Calculated properties

* O8P2SrTe (P2_1/c, monoclinic): r²SCAN band gap pressure coefficient 2.9 meV/GPa, computed volumetric deformation potential of the energy gap -0.19 eV, computed direct-gap volume deformation potential aV -0.19 eV, B 64.0 GPa
* La2O5Se2Ti2 (C2/m, monoclinic): r²SCAN band gap pressure coefficient -73.3 meV/GPa, computed volumetric deformation potential of the energy gap 5.65 eV, computed direct-gap volume deformation potential aV 5.66 eV, B 77.1 GPa